With SevenNet-0 (machine-learned potential), we obtain for chlorine incorporated on the oxygen sublattice (site 2 of 3) in TaNb₃O₈ [Cmmm] (1 out of 16) an energy of substitution of 2.43 eV.
With MACE-MPA-0 (machine-learned potential), we obtain for chlorine incorporated on the tellurium sublattice (3-fold site) in SnGe₂SeTe₂ [P3m1] (1 out of 8) an energy of substitution of -0.45 eV.
With MACE-MPA-0 (machine-learned potential), we obtain for phosphorus incorporated on the arsenic sublattice in Ca₄BiAs [I4mm] (1 out of 5) an energy of substitution of 0.25 eV.
Calculations on gallium incorporated on the germanium sublattice in phenacite-type germanium nitride (1 out of 12) with PET-OMat-S+D3(BJ) (machine-learned potential) yield an energy of substitution of 0.63 eV.